Computed values

1. low-density amorphous InGaZnO4 (4.75 g/cm³), Ga atom (bonded to 4 O at 1.79 to 1.86 Å), defect-free, quenched sample 7: LAK on r²SCAN geometries (remark: such values missed their lab check; a learned potential made the glass) C_Q (e²qQ/h) of ⁷¹Ga -9.1 MHz